Simulation summary

* α-Cr2Zr, neutral zirconium-on-chromium antisite (Zr_Cr), 24-atom cell, Cr-rich: DFT (LDA) (remark: doubtful: it includes the strain energy of another functional's geometry) ΔEf 0.79 eV
* SrGe2Br6 (space group #12): r²SCAN+rVV10 average distance d_avg from Br to the 3 nearest atoms 2.895 Å
* TaSn2TiS8 (space group #10): r²SCAN+D3(BJ) a 5.808 Å, b 3.520 Å, c-axis lattice parameter 12.69 Å, crystallographic density Dx 4.624 g/cm^3, mean nearest-neighbour (NN) spacing 2.471 Å, angle between the a and c axes of the conventional cell 90.22 deg
* ordered GaP0.8Sb0.2(010) surface (space group #8), 7.9 Å film: DFT-HSE06 electron affinity 3.86 eV